Simulation summary

crystal; theory; ΔEf [eV/atom]; experimental value
α-gallium(III) oxide; r²SCANh; -2.10; Ga2O3 (C2/m): formation enthalpy = -1080 kJ/mol (298 K)